First-principles data

Crystal & Space group & Functional & Result \\
\hline
Co3RhSi2 & R-3m & r²SCAN & calculated band-gap energy 0.00 eV \\
ThSeS & Pnma & r²SCAN & net spin moment 0.00 μB per atom \\
Fe2VO5 & Cmc21 & r²SCAN+U & formation enthalpy -1.94 eV/atom \\
Mn6RuSn & P4/m & r²SCAN & modulus of rigidity 49 GPa; Young modulus 126 GPa \\